{"compound": "Au4CuGa (010) surface", "space_group": "#65", "system": "d_slab = 16.3 Å", "method": "r2SCAN", "surface energy per unit area [J m⁻²]": 0.8}
{"compound": "Y3Ag8 (100) surface", "space_group": "#12", "system": "d_slab = 9.1 Å", "method": "MACE-MPA-0 (machine-learned potential)", "surface energy per unit area [J m⁻²]": 0.9}
{"compound": "Rh3Pt (0001) surface", "space_group": "#194", "system": "d_slab = 6.6 Å", "method": "r²SCAN+SOC", "surface energy per unit area [J m⁻²]": 2.0}
{"compound": "MgZrPtAg", "space_group": "F-43m", "system": "(110) surface, 4.6 Å film", "method": "EAM (force field)", "surface energy per unit area [J m⁻²]": 1.3}
{"compound": "Ta2Ni2GeSi", "space_group": "Pmc21", "system": "(010) surface, 7.1 Å film", "method": "PBEsol", "surface energy per unit area [J m⁻²]": 2.6}
{"compound": "W4Pt5Cu (110) surface", "space_group": "#123", "system": "d_slab = 7.7 Å", "method": "r²SCAN+SOC", "remark": "doubtful: it includes the strain energy of another functional's geometry", "surface energy per unit area [J m⁻²]": 2.7}
{"compound": "NiAgCu2 (100) surface", "space_group": "#139", "system": "d_slab = 9.3 Å", "method": "HISS", "remark": "doubtful: it includes the strain energy of another functional's geometry", "surface energy per unit area [J m⁻²]": 1.3}
{"compound": "Sr2Ca2Mg (110) surface", "space_group": "#139", "system": "d_slab = 11.7 Å", "method": "PBEsol", "surface energy per unit area [J m⁻²]": 0.5}
{"compound": "SrAg2GaS4", "space_group": "I-42m", "system": "(100) surface, 16.8 Å film", "method": "r2SCAN", "remark": "doubtful: the cells may differ in a second way, such as a distortion that only some of them made, so their differences needn't come from the stated change", "surface energy per unit area [J m⁻²]": 0.5}
{"compound": "V2Al3 (001) surface", "space_group": "#213", "system": "d_slab = 6.6 Å", "method": "r²SCAN+D3(BJ)-ATM", "surface energy per unit area [J m⁻²]": 2.0}
{"compound": "CdZn2SeTe2 (100) surface", "space_group": "#119", "system": "d_slab = 4.3 Å", "method": "PET-OMat-S (machine-learned potential)", "surface energy per unit area [J m⁻²]": 0.2}
{"compound": "Y3Si (010) surface", "space_group": "#62", "system": "d_slab = 9.0 Å", "method": "LDA", "remark": "doubtful: it includes the strain energy of another functional's geometry", "surface energy per unit area [J m⁻²]": 1.3}
{"compound": "Th2Pd2In", "space_group": "P4/mbm", "system": "(100) surface, 7.8 Å film", "method": "BEEF-vdW", "remark": "doubtful: it includes the strain energy of another functional's geometry", "surface energy per unit area [J m⁻²]": 1.4}
{"compound": "NbFe4B2", "space_group": "Cmmm", "system": "(100) surface, 6.7 Å film", "method": "PBEsol", "surface energy per unit area [J m⁻²]": 3.6}
{"compound": "Cs2Pb2STe2 (010) surface", "space_group": "#12", "system": "d_slab = 7.9 Å", "method": "r²SCAN+SOC", "remark": "doubtful: it includes the strain energy of another functional's geometry", "surface energy per unit area [J m⁻²]": 0.2}
{"compound": "Au2Cu3In", "space_group": "P-62m", "system": "(10-10) surface, 4.2 Å film", "method": "PBEsol", "surface energy per unit area [J m⁻²]": 1.3}